At the HSE06+D3(BJ) level, Sb_{Sn} (site 2 of 4) in Sn₄TaS₆Se₄ [P3m1, #156] (on 1 of 12 sublattice sites) shows a substitution energy of 1.40 eV.